Compound, Symmetry, Functional, dS/dΩ of the strongest Raman line with ω > 50 cm⁻¹ [10⁻⁹ per cm and steradian], Differential Raman cross-section per unit volume summed over all non-LO lines above 50 cm⁻¹ [10⁻⁹ per cm and steradian], Fraction of the total integrated Raman intensity in the strongest peak [%], Maximum zone-center phonon frequency without the nonanalytic correction [cm-1]
InSbS3, Pnma, r²SCAN+rVV10, 6712.8, 32125.7, 21, 322
NdB3O6, C2/c, PBEsol, 28.4, 198.5, 14, 1418